Calculated properties

According to rev-vdW-DF2, cyclic C(C(C)(CH3))CHCHC(CO)CHCH adsorbed on Ru(10-11) (remark: this method missed its lab check) has a formation energy (gas-phase references: CH4, H2O, H2) of 7.50 eV.